Calculated properties

Q: What does r²SCAN+rVV10 with HSE06 band edges give for the point defect As_Al in AlSb (remark: a charge may not be stable)?
A: The most positive thermodynamically stable charge state is 2 e.